Q: What does PBEsol give for ordered Mg0.25Cd0.5Zn0.25O (space group #6)?
A: The shortest Mg–neighbor distance in the first coordination shell is 1.957 Å and the maximum distance from Mg to its first-shell neighbors is 1.996 Å.

Task: estimate the PBE result for ordered Mg0.125Cd0.875Se0.375Te0.625 (space group #8).
Answer: shortest Mg–neighbor distance in the first coordination shell 2.666 Å and maximum distance from Mg to its first-shell neighbors 2.857 Å

Q: What does PBE give for Mg3Be3Zn2S8 (space group C2/m)?
A: The shortest Mg–neighbor distance in the first coordination shell is 2.447 Å and the maximum distance from Mg to its first-shell neighbors is 2.867 Å.

Q: What does r2SCAN give for Cd1 Mg4 O6 Zn1 (space group #6)?
A: The shortest Mg–neighbor distance in the first coordination shell is 2.069 Å and the maximum distance from Mg to its first-shell neighbors is 2.180 Å.